DFT results

Q: What does r²SCAN give for Hf2TiMnAl3 in P6mm, no. 183 (-1% uniaxial strain parallel to [11-20]) (remark: doubtful)?
A: The average transverse strain is 0.205 %.